Calculated properties

compound & functional & remark & result \\
\hline
cubic Li2S (111)/triclinic Bi4O7 (010) stack & r2SCAN+rVV10 & - & work of separation 0.93 J/m²; shortest distance across 1.91 Å; interface dipole 0.40 eV \\
orthorhombic GeSe (100)/tetragonal GeO2 (100) stack & r2SCAN+rVV10 & - & work of separation 0.31 J/m²; shortest distance across 2.95 Å; interface dipole -0.72 eV \\
MAX-phase Zr2InN (0001)/trigonal GaAsO4 (0001) stack & r2SCAN+rVV10 & this method failed a lab check: work of separation & work of separation 5.29 J/m² \\
Ni (001) on top of matlockite-type BiOCl (001) & r2SCAN+rVV10 & this method failed a lab check: a work of adhesion's change between two substrates & work of separation 0.66 J/m²; work of adhesion (at most twice the metal's surface energy) 0.66 J/m²; contact angle 141 degrees \\
Cu3Au(111) on WB(110) (α-MoB structure) & r2SCAN+rVV10 & - & work of separation 2.83 J/m²; work of adhesion (at most twice the metal's surface energy) 2.83 J/m²; spacing 1.84 Å \\
P63/mmc Pr(0001) on P63/mmc AgAlO2(11-20) & r2SCAN+rVV10 & this method failed a lab check: work of separation & work of separation 2.76 J/m² \\
orthorhombic FeP2 (101)/cubic Ge (100) stack & r2SCAN+rVV10 & - & work of separation 2.15 J/m²; shortest distance across 2.41 Å; interface dipole 0.10 eV \\
Fd-3m Ge(100) on I-42d ZnSnP2(100), fit 2 & r2SCAN+rVV10 & - & work of separation 1.35 J/m²; shortest distance across 2.38 Å; interface dipole -0.20 eV \\